Within SevenNet-0 (machine-learned potential), Ru2Ba2O7 (No. 227) is found to have a wavenumber of the lowest-lying optical phonon at the Brillouin zone centre (negative if imaginary) of -57.40 cm-1.
Within HSE06+D3(BJ), ZrBi2Au2O4Se2 (No. 139) is found to have a calculated minimum vertical band gap of 1.361 eV.
Within LDA, Co2AsO6 (P-31m) (remark: doubtful: it includes the strain energy of another functional's geometry) is found to have an enthalpy of formation of -1.37 eV/atom.
Cr2PdB2 (Immm) was studied in PBEsol+DMFT (remark: not the ground state), where its largest local d moment surviving at long times in the paramagnet equals 0.431 μ_B, its largest instantaneous d-electron local moment equals 2.053 μ_B and its quasiparticle mass enhancement equals 1.425.
Bi2CaSr2 (No. 36) ((001)-plane biaxial strain: +1%) was studied in HSE06, where its calculated minimum vertical band gap equals 0.593 eV.
C12Cl8N4S2 (No. 12) (at 1 gigapascals) was studied in rVV10 (remark: doubtful: the gap is so narrow that the bands may be crossed or inverted), where its calculated electronic band gap equals 0.05 eV.
Within HSEsol, Al4NiMoRu2 (No. 99) is found to have an atomic volume of 13.1 Å3/atom.
CuAu-type InCuS2 ((001)-plane biaxial strain: -1.6%) was studied in HSE06, where its out-of-plane strain ε⊥ for the (001) orientation equals 2.125 %.
SrCaO4 (C2/m) was studied in PBEsol, where its K0 equals 81 GPa.
Within MS1, Mg3BN3 (P4/mmm) (+1.5% uniaxial strain along [001], other dimensions held) is found to have an energy relative to the unstrained structure of 1.830 meV per atom and a uniaxial stress (+ tensile, − compressive) of 4.092 GPa.
Within PBEsol, Mn2LaGeSi (No. 107) (ferromagnetic order) is found to have an atomic volume of 16.9 Å3/atom.
As2Te3 (No. 12) was studied in HSE06+D3(BJ) (remark: doubtful: it includes the strain energy of another functional's geometry), where its enthalpy of formation equals 0.04 eV/atom. Experiment gives As2Te3 (monoclinic, C2/m) a formation enthalpy of -0.0781 eV/atom (298.15 K).
Within HSE06, Ta2O5 (No. 65) is found to have a calculated electronic band gap of 3.68 eV. In the lab, Ta2O5 (phase not stated) shows a band gap of 3.9 eV.
GaAl3Fe2 (No. 227) was studied in HSE06, where its calculated electronic band gap equals 0.00 eV.
PbRhHfLi (No. 216) was studied in HSE06, where its atomic volume equals 17.0 Å3/atom.
Within rev-vdW-DF2, VNbCu2O6 (No. 146) (ε = -4.5% along [0001], all other strain components zero) is found to have a calculated electronic band gap of 0.75 eV.